Task: estimate the r²SCAN result for Ti4VFe (space group C2/m).
Answer: Ti–Fe nearest-neighbor distance 2.48 Å and Ti–V nearest-neighbor distance 2.68 Å

Task: estimate the r2SCAN+U result for SrMn3(AsO4)3 (space group Imma).
Answer: mean atoms-in-molecules (AIM) charge on Sr 1.71 e, mean atoms-in-molecules (AIM) charge on Mn 1.70 e, mean atoms-in-molecules (AIM) charge on As 2.80 e and mean atoms-in-molecules (AIM) charge on O -1.27 e

Q: What does r²SCAN give for Sr10Si10O (space group Immm)?
A: The Re(ε) at 633 nm is 8.1 and the dielectric loss factor ε″ at 633 nm wavelength is 12.

Task: estimate the r²SCAN result for Pd14AlSn (space group P4/mmm).
Answer: V_zz at the Al nucleus -0.64 ×10²¹ V/m², asymmetry parameter η of the Al EFG tensor 0.00, absolute value of the nuclear quadrupole coupling constant of aluminum 2.27 MHz, highest NQR transition frequency for Al 0.680 MHz, V_zz at the Sn nucleus -2.69 ×10²¹ V/m² and asymmetry parameter η of the Sn EFG tensor 0.00

Task: estimate the r2SCAN+rVV10 result for C16H20CuN4O6 (space group P-1).
Answer: H–O nearest-neighbor distance 0.97 Å, H–C nearest-neighbor distance 1.07 Å, C–O nearest-neighbor distance 1.25 Å, N–C nearest-neighbor distance 1.32 Å, closest C–C contact distance 1.36 Å and Cu–O nearest-neighbor distance 1.94 Å

Task: estimate the r²SCAN result for PbCrO4 (space group P21/c).
Answer: m_h* (13° from a) 0.62 m0, hole effective mass at 13° from the normal to the ab plane 1.7 m0 and m*_h,b 2.7 m0

Q: What does r2SCAN+rVV10 give for monoclinic CuNb2Se4S2 (space group C2/m)?
A: The bulk modulus is 41 GPa.

Task: estimate the r2SCAN+rVV10 result for K2NaAs (space group P63/mmc).
Answer: V_zz at the K nucleus -0.84 ×10²¹ V/m², asymmetry parameter η of the K EFG tensor 0.00, absolute value of the nuclear quadrupole coupling constant of potassium 1.23 MHz, highest NQR transition frequency for K 0.615 MHz, V_zz at the Na nucleus 1.99 ×10²¹ V/m² and asymmetry parameter η of the Na EFG tensor 0.00

Q: What does r2SCAN+rVV10 shifted to the HSE06 gap give for HSCl7 (space group P-1)?
A: The energy at which direct absorption first reaches 1 per micrometre is 3.44 eV, the calculated absorption onset energy minus bandgap is 0.06 eV, the energy at which direct absorption first reaches 10 per micrometre is 3.58 eV, the α_dir(589 nm) is 0.00 per μm and the ideal PCE at 0.5 μm absorber thickness (direct transitions only) is 1.5 %.

Q: What does r2SCAN+rVV10 give for V4SiTe8 (space group F-43m)?
A: The electronic density of states at the Fermi level N(E_F) is 0.91 per eV per atom.

Q: What does r²SCAN give for rhombohedral Sc3MgRu4 (space group R-3m)?
A: The number of electrons in occupied 3d states per Sc atom is 1.8, the scandium 3d band centre (filled states only, Fermi level at zero) is -1.84 eV, the number of electrons in occupied 4d states per Ru atom is 7.6 and the ruthenium 4d band centre (filled states only, Fermi level at zero) is -1.62 eV.

Task: estimate the r²SCAN result for tetragonal YSc2Fe (space group P4/mmm).
Answer: V_zz at the Y nucleus -7.03 ×10²¹ V/m², asymmetry parameter η of the Y EFG tensor 0.00, V_zz at the Sc nucleus 0.13 ×10²¹ V/m², asymmetry parameter η of the Sc EFG tensor 0.00, absolute value of the nuclear quadrupole coupling constant of scandium 0.701 MHz and highest NQR transition frequency for Sc 0.150 MHz

Q: What does r²SCAN give for Mg8In2Sn (space group C2/m)?
A: The CIE L* is 93, the CIE 1976 a* coordinate is 0.00, the b* coordinate in CIELAB colour space is 0.00 and the CIELAB chroma C* is 0.00.

Task: estimate the r²SCAN result for monoclinic W2Ga2Al7 (space group C2/m).
Answer: stiffness matrix element C46 9.7 GPa

Task: estimate the r2SCAN+U+rVV10 result for triclinic LiTl2VBr6 (space group P-1).
Answer: formation enthalpy -1.16 eV per atom

Q: What does r2SCAN+U give for triclinic CaSc2VO6 (space group P1)?
A: The mean atoms-in-molecules (AIM) charge on Ca is 1.57 e, the mean atoms-in-molecules (AIM) charge on Sc is 2.09 e, the mean atoms-in-molecules (AIM) charge on V is 2.21 e and the mean atoms-in-molecules (AIM) charge on O is -1.33 e.

Task: estimate the r2SCAN+rVV10 shifted to the HSE06 gap result for monoclinic Tl4SiSe4 (space group C2/c).
Answer: calculated absorption onset energy minus bandgap 0.26 eV, energy at which direct absorption first reaches 10 per micrometre 2.38 eV, α_dir(589 nm) 1.9 per μm and ideal PCE at 0.5 μm absorber thickness (direct transitions only) 18.9 %

Task: estimate the r2SCAN+U+rVV10 result for monoclinic AgVCl5 (space group C2/c).
Answer: saturation magnetisation μ_0M_s 0.057 T

Task: estimate the r²SCAN result for trigonal Mg2Pt3Zn (space group P-3m1).
Answer: mean atoms-in-molecules (AIM) charge on Mg 1.63 e, mean atoms-in-molecules (AIM) charge on Pt -1.29 e and mean atoms-in-molecules (AIM) charge on Zn 0.60 e

Task: estimate the r2SCAN+rVV10 result for monoclinic FrBaVSe4 (space group P2_1/m).
Answer: V_zz at the Fr nucleus 7.95 ×10²¹ V/m², asymmetry parameter η of the Fr EFG tensor 0.43, V_zz at the Ba nucleus 6.75 ×10²¹ V/m², asymmetry parameter η of the Ba EFG tensor 0.71, absolute value of the nuclear quadrupole coupling constant of barium 38.5 MHz and highest NQR transition frequency for Ba 20.8 MHz

Task: estimate the r²SCAN result for trigonal CdGeIrO6 (space group P-31c).
Answer: electron mass m* in the basal (ab) plane 1.3 m0 and conduction-band effective mass along c 14 m0

Q: What does r2SCAN+U give for tetragonal MgCoF4 (space group I-42m)?
A: The V_zz at the Mg nucleus is -1.46 ×10²¹ V/m², the asymmetry parameter η of the Mg EFG tensor is 0.77, the absolute value of the nuclear quadrupole coupling constant of magnesium is 7.05 MHz, the highest NQR transition frequency for Mg is 1.94 MHz, the V_zz at the Co nucleus is -6.61 ×10²¹ V/m² and the asymmetry parameter η of the Co EFG tensor is 0.39.

Q: What does r2SCAN shifted to the HSE06 gap give for Gd3NbO7 (space group Pc)?
A: The principal refractive index at 589 nm (23° from a) is 2.05, the refractive index at 589 nm for light polarized along b is 2.13 and the refractive index at 589 nm at 51° to the c axis is 2.14.

Task: estimate the HSE06 result for La2MgRhO6 (space group P21/c).
Answer: calculated E_gap 1.50 eV